DFT results

When orthorhombic MoPtGa in Cmmm (uniaxial strain ε = +2% along [100]) is calculated with DFT (PBEsol), the average volume per atom is 15.0 A^3/atom.
We ran r2SCAN meta-GGA on rhombohedral CsNa2As in R-3m and found that its average volume per atom is 34.5 A^3/atom.
We ran HSE06 hybrid DFT on Sr3CoZnO6 in R-3c (spins ferromagnetic) and found that its highest spin moment of any atom is 1.050 μ_B.
When TaCu2Al in P4/mmm is calculated with r2SCAN meta-GGA, the average volume per atom is 13.7 A^3/atom.
We ran v2-sregTM on monoclinic K2PuCl6 in C2/m (remark: doubtful) and found that its effective mass of electrons is 4.13 m0.
We ran r2SCAN meta-GGA on monoclinic Sc4InSeS2 in P2/m and found that its formation energy from the elements is -1.58 eV/atom.
When orthorhombic BaSr3O8 in Pmm2 is calculated with GW (G0W0 from PBEsol), the theoretical band gap is 4.80 eV.
We ran DFT (PBEsol) on W3Se4 in P63/m (on the lattice of Nb3Se4) (remark: doubtful: the average over energy may be far from the value at the Fermi level itself, and can even change the other way) and found that its average DOS within approximately ±0.4 eV of the Fermi level is 0.597 states/eV per atom.